amorphous HfO2 surface with an OH density of 6.7 nm⁻², reaction [C3H4F3S]* + HfCl4 → Cl* + [C3H4F3S]HfCl3 at a full inhibitor layer of CF3C2H4SH (bound by CF3C2H4SH + OH* → C3H4SF3* + H2O; 3.3 per nm²), less one molecule per cell,, 1.19 nm² cell
functional: optB88-vdW//r2SCAN+rVV10
remark: not checked against measurements; from a constrained structure, not a true saddle; one patch of a glass that a learned potential made; the constraint may raise the top; the products lie above the transition state
transition-state energy referenced to the reactants at infinite separation: 0.04 eV

bare TiN(100), reaction Mo(CO)6 → Mo(CO)5* + CO* at a full inhibitor layer of thiophene (bound by thiophene → C4H3S* + ½ H2; 3.9 per nm²), less one molecule per cell,, 1.78 nm² cell, gas at 10 Pa
functional: transition-state theory on rev-vdW-DF2//r2SCAN+rVV10
remark: not checked against measurements; the inhibitors move aside, over an unknown barrier; with estimated vibrations
Arrhenius E_a of the reaction from the adsorbed state at 250 °C: 1.11 eV
lg(k/s⁻¹) for the reaction starting from the adsorbed state, 250 °C: 2.3
log10 of the forward turnover frequency in s⁻¹ at 250 °C, neglecting the reverse reaction: -4.9